Simulation summary

An O atom (in C7H12HfNO; bonded to H and Hf, and to La of the surface; accepting an H bond from O) of the adsorbed product of the step O-Hf(C5H5)(NMe2)2* + H2O → O-Hf(C5H5)(NMe2)(OH)* + HNMe2 (earlier: HfCp(NMe2)3 binds at O-H and loses NMe2 as HNMe2) on hydroxylated hexagonal La2O3(0001) (10.0 OH/nm²) (adsorption density 0.83 nm⁻²) was studied in r2SCAN on r2SCAN+rVV10 geometries (remark: one of several forms of this termination; the surface is metastable, as it has a lower form; the product may have lower forms; a little less sure, as it converged slowly), where its Bader charge of O (with the core hole, counting its charge) equals -0.81 e and its adsorbate's gain of Bader electrons with the core hole (which overstates the charge transfer) equals 0.19.